DFT results

At the r²SCAN level, LaPtTl (space group P-62m, no. 189) shows a Re εr at 633 nm wavelength of -6.3 and an imaginary dielectric function ε2(633 nm) of 19.